Calculated properties

formula & system & theory & remark & quadrupole coupling C_Q of ⁷¹Ga [MHz] & field-gradient asymmetry η \\
\hline
a-InGaZnO4 (low density, 5.24 g/cc) & Ga atom (bonded to 4 O at 1.83 to 1.89 Å) (the lower in coupling of 2 such), melt-quench model no. 4, without defects & r2SCAN & such values missed their lab check; a learned potential made the glass & -8.3 & 0.47 \\